First-principles data

AuPt3La2Si4 (space group C2), neutral V_La (next to 2 Au, 8 Pt and 8 Si), supercell size: 30 atoms
functional: GGA-PBEsol
mean outward relaxation of the nearest neighbours around the defect: -0.024 Å
displacement d_max of the most displaced host atom: 0.103 Å

phenacite-type trigermanium tetranitride, neutral V_N (site 1 of 2), supercell size: 42 atoms
functional: GGA-PBE
mean outward relaxation of the nearest neighbours around the defect: -0.093 Å
displacement d_max of the most displaced host atom: 0.093 Å